Computed values

Formula  Space group  Method  Result
BaHfNCl  R3m  PW91  calculated energy band gap 0.16 eV
InGaSe$_{2}$  P$\bar{6}$m2, #187  PBE+D3(BJ)  incompressibility 28 GPa